SrNiAuZn2 (space group Cmcm); MACE-MPA-0 (machine-learned potential); E_f -0.36 eV atom⁻¹